Task: estimate the HSE result for a complex of a silicon-on-carbon antisite defect and titanium replacing silicon in 4H-SiC (4H polytype, charge +3, spin 1/2, on the quasi-cubic site of C and the quasi-cubic site of Si, about Cs symmetry, nucleus: Si with 4 C at 1.81 to 1.93 Å, 1 Ti at 2.29 Å and 3 Si at 2.41 to 2.45 Å, part of the defect, 2.29 Å from the atom with the most spin) (remark: the ground state is unsure; the isotropic part lacks core polarization).
Answer: ²⁹Si Fermi contact term 4.45 MHz and anisotropic ²⁹Si hyperfine constant b (A∥ = a + 2b) -0.79 MHz

Task: estimate the r2SCAN on HSE06 geometries result for a complex of substitutional gallium and substitutional platinum in diamond cubic Si (charge 0, spin 1/2, about Cs symmetry, nucleus: Si with 4 Si at 2.35 to 2.36 Å, 5.99 Å from the atom with the most spin, mean of 2 alike) (remark: the isotropic part lacks core polarization).
Answer: ²⁹Si Fermi contact term -16.1 MHz and anisotropic ²⁹Si hyperfine constant b (A∥ = a + 2b) -2.45 MHz

Q: What does r2SCAN on HSE06 geometries give for N on O's site next to N on O's site in Si2N2O in Cmc21 (charge -1, spin 1/2, about Cs symmetry, nucleus: Si with 1 O at 1.62 Å and 3 N at 1.72 to 1.73 Å, 3.14 Å from the atom with the most spin, mean of 2 alike) (remark: this charge is never the stable one; the isotropic part lacks core polarization)?
A: The ²⁹Si Fermi contact term is 1.48 MHz and the anisotropic ²⁹Si hyperfine constant b (A∥ = a + 2b) is -0.40 MHz.

Q: What does DD-PBE0 on HSE06 geometries give for Nb on Si's site in β-Si3N4 in P63/m (charge 0, spin 1/2, about Cs symmetry, nucleus: Si with 4 N at 1.69 to 1.74 Å, 3.03 Å from the atom with the most spin, mean of 2 alike) (remark: the isotropic part lacks core polarization)?
A: The ²⁹Si Fermi contact term is -33.8 MHz and the anisotropic ²⁹Si hyperfine constant b (A∥ = a + 2b) is -2.27 MHz.